Q: What does r2SCAN give for Si3 Ti1 V4(1 0 1) (space group I4/mcm, No. 140) (6.3 Å film)?
A: The density of states within about 0.2 eV of the Fermi level is 0.857 states/eV per atom.

Q: What does PBEsol give for Bi1 O6 Sb1 Sr1(11-20) (space group P312, No. 149) (5.4 Å film)?
A: The electron affinity is 5.24 eV.

Q: What does r2SCAN+rVV10 give for a 2D sheet of 2H-tungsten telluride (4 layers)?
A: The mean distance to the nearest neighbour is 2.722 Å, the height between the outermost atoms is 24.96 Å and the mean spacing of the layers is 7.121 Å.

In the lab, bulk HfSiO4 (amorphous) shows a band gap of 6.0 eV.
Task: estimate the LDA result for the (1 1 0) surface plane of HfSiO4 (hafnium orthosilicate) (space group F-43m, No. 216) (11.7 Å film).
Answer: calculated band gap 0.77 eV

Task: estimate the Stillinger-Weber (force field) result for Cd1 S2 Te2 Zn3 (space group Cmm2, No. 35).
Answer: bulk modulus 74 GPa

Task: estimate the AM05 result for Co1 Fe2 Ni1(1 1 0) (space group P4/mmm, No. 123) (4.1 Å film).
Answer: net magnetic moment 2.06 μB/atom

When Co (Fm-3m) is measured, the mean surface energy is 1.95 J/m² (solid at melting point).
Task: estimate the MACE-MPA-0 (machine-learned potential) result for the (1 1 1) surface plane of Co (cobalt) (space group Fd-3m, No. 227) (13.2 Å film).
Answer: surface energy 2.45 J/m2

Task: estimate the PBEsol result for ordered W0.5Mo0.5Si2(1 0 0) (space group C2/m, No. 12) (11.7 Å film).
Answer: work function 4.52 eV

Task: estimate the PBE result for Zr substituting for Ta in TaNbW2 (space group P2/m) (25% Zr).
Answer: density of states within about 0.4 eV of the Fermi level 0.774 states/eV per atom

Experiment gives Zr (P63/mmc) a work function of 4.12 eV (thermionic emission).
Task: estimate the r2SCAN result for the (11-20) surface of alpha-Zr (space group P63/mmc) (4.8 Å film).
Answer: work function 3.20 eV

Q: What does PBEsol+D3(BJ) give for a 2D sheet of Ga1 In1 Se1 Te1 (space group R3m, No. 160) (2 layers)?
A: The calculated band gap is 0.24 eV.

Task: estimate the PBEsol result for wurtzite magnesium selenide(11-20) (4.2 Å film).
Answer: mean distance to the nearest neighbour 2.504 Å, distance between the film's outermost nuclei 2.451 Å and shortest distance between two atoms 2.504 Å